[r²SCAN+rVV10] 2H-MoS2 (P63/mmc) with a substitutional Tc_Mo density of 7.7×10²⁰ cm⁻³ (4.17% of the Mo sublattice), bulk layered crystal, periodic array of neutral dopants, at the undoped r2SCAN+rVV10 lattice, site symmetry mm2 (remark: not checked against measurements; another form is close in energy, and other methods may prefer it): ⟨dNN⟩ around Tc = 2.386 Å, smallest interatomic separation between Tc and its nearest neighbors (NN) = 2.356 Å, longest Tc nearest-neighbor bond length = 2.401 Å, off-centre displacement of technetium = 0.12 Å, total spin moment per impurity = 0.99 μ_B, mean undoped-host bond length at the substitution site = 2.405 Å